Calculated properties

Task: estimate the WC result for HfZrCO (P3m1) (at the lattice parameters of HfZrCN).
Answer: D(E) averaged from about 0.2 eV below to about 0.2 eV above EF 0.233 states/eV per atom and mean magnitude of the group velocity on the Fermi surface 4.385 10⁵ m/s